First-principles data

crystal	symmetry	case	method	remark	result
(010) GaAlAs2 surface	Cm	film thickness 4.0 Å	LDA	-	E_vac − E_VBM 5.49 eV
(10-10) hexagonal-diamond Ge surface	P63/mmc	6.9 Å thick hydrogen-passivated film	PBE	-	EA 3.51 eV
Ge2Si3	R3m	point defect Vac_Si (q = 0) (site 6 of 6), 40-atom host supercell, Ge-rich regime	PBE	-	energy of formation 2.29 eV
TlGaSeTe	R3m	2D sheet, N = 2 layers	PBEsol+D3	doubtful	E_vac − E_VBM 4.24 eV